## CsGaTiO4 (Pna2_1)
hybrid DFT (HSE06) results
volume per atom: 19.2 A^3/atom